At the MACE-MPA-0 (machine-learned potential) level, Ru₃Rh [P6̄m2, No. 187] shows a formation energy of 0.0 eV/atom.
According to GGA-PBEsol, MnFeCo5 [P2/m] (remark: doubtful) has a formation energy of 0.0 eV/atom.
According to LDA, V₆Pb₂O [P3̄m1, No. 164] (remark: doubtful: it includes the strain energy of another functional's geometry) has a formation energy of -0.4 eV/atom.
According to r²SCAN, CrRu2 [Pnma] has a formation energy of 0.2 eV/atom.
According to HSE, AlB₂P₂As [C2, No. 5] has a formation energy of -0.3 eV/atom.
At the PET-MAD-S 1.6 (machine-learned potential) level, Mg2Cd3Se2Te3 [Cm] shows a formation energy of -0.9 eV/atom.
According to LDA, Cu₇Zn₂ [P6̄2m, No. 189] (remark: doubtful: it includes the strain energy of another functional's geometry) has a formation energy of 0.0 eV/atom.
At the LDA level, PtAu3In2 [C2/m] (remark: doubtful: it includes the strain energy of another functional's geometry) shows a formation energy of -0.1 eV/atom.
According to HSE, RhCu₃Al₆ [P3m1, No. 156] (remark: doubtful: it includes the strain energy of another functional's geometry) has a formation energy of -0.5 eV/atom.
According to r2SCAN+D3(BJ), ScPd₇As₂ [I4/mmm, No. 139] (remark: doubtful: it includes the strain energy of another functional's geometry) has a formation energy of -0.6 eV/atom.
According to PET-OMat-S (machine-learned potential), SnPb₅SeS₅ [Pm, No. 6] has a formation energy of -0.5 eV/atom.
At the PET-OMat-S (machine-learned potential) level, SrB2C2 [P4/mbm] shows a formation energy of -0.3 eV/atom.
At the GGA-PBEsol level, ordered TiRu₂Sn₀.₂₅Ge₀.₇₅ [Pm3̄m, No. 221] shows a formation energy of -0.7 eV/atom.
At the r2SCAN+D3(BJ) level, a sheet of MgGa₂Te₄ [R3̄m, No. 166] (1 ML) shows a formation energy of -0.5 eV/atom.
At the optPBE-vdW level, HfZrTiTe₃Se₃ [Cm, No. 8] (remark: doubtful: it includes the strain energy of another functional's geometry) shows a formation energy of -1.0 eV/atom.
According to HSE, Ti₃MoCo₂Ge₃ [Amm2, No. 38] (remark: doubtful: it includes the strain energy of another functional's geometry) has a formation energy of -0.5 eV/atom.
At the PET-OMat-S (machine-learned potential) level, TiNb₄C₄ [I4/m, No. 87] shows a formation energy of -0.6 eV/atom.
According to HSE, CaMnF₆ [Fm3̄m, No. 225] has a formation energy of -3.1 eV/atom.
At the WC level, ordered AlAs₀.₅Sb₀.₅ [Pm, No. 6] (remark: doubtful: it includes the strain energy of another functional's geometry) shows a formation energy of -0.3 eV/atom.
At the LDA level, NbRuP [Pnma, No. 62] (remark: doubtful: it includes the strain energy of another functional's geometry) shows a formation energy of -0.9 eV/atom.
According to MACE-MPA-0 (machine-learned potential), YScAsTe [Cm] has a formation energy of -1.4 eV/atom.
At the SevenNet-0 (machine-learned potential) level, LaYSc₂O₈ [Cm, No. 8] shows a formation energy of -2.8 eV/atom.
At the TM level, Ti₄GaSn [P6̄m2, No. 187] (remark: doubtful: it includes the strain energy of another functional's geometry) shows a formation energy of -0.5 eV/atom.
According to PET-OMat-S+D3(BJ) (machine-learned potential), Al₃Ga₃N₂P₃As [Cm, No. 8] has a formation energy of -0.5 eV/atom.